Calculated properties

monoclinic W2Mo2SeSTe6 in Pm
functional: rev-vdW-DF2
enthalpy of formation: -0.3 eV atom⁻¹

monoclinic FeZnPBr in Pm, (100) plane strained biaxially by +1.6%
functional: DFT (PBE)
net magnetic moment μ: 0.0 μB/atom

trigonal GeSi3O8 in P3m1
functional: rigid-ion Morse (force field)
mean atomic volume: 18 Å³/atom

Cu2ZnSnS4 in I-4, -2.25% uniaxial strain along [001]
functional: DFT (PBEsol)
cell length a: 5.424 Å
lattice constant c: 10.52 Å
ρ: 4.715 g/cm^3
average nearest-neighbor distance: 2.299 Å
shortest Cu–neighbor distance in the first coordination shell: 2.271 Å
maximum distance from Cu to its first-shell neighbors: 2.273 Å
lab value: unstrained Cu2ZnSnS4 (I-4): density = 4.404 g/cm³ (single crystal); unstrained Cu2ZnSnS4 (kesterite, I-4): a = 5.427, c = 10.848 Å (X-ray diffraction)

hexagonal Ge3Si3N8 in P-6, under biaxial strain of +1.5% in the (0001) plane, other dimensions fixed
functional: HSE06@PBE
calculated bandgap: 4.1 eV

monoclinic iron nickel arsenide (Fe3NiAs4) in Pm
functional: SevenNet-l3i5 (machine-learned potential)
enthalpy of formation: -0.3 eV atom⁻¹

tetragonal lead hafnium zirconium oxide (Pb2HfZrO6) in I4/m
functional: HSE06@PBE
calculated bandgap: 3.1 eV

cubic strontium lead niobium oxide (Sr2PbNbO6) in Fm-3m
functional: DFT-LDA
mean atomic volume: 15 Å³/atom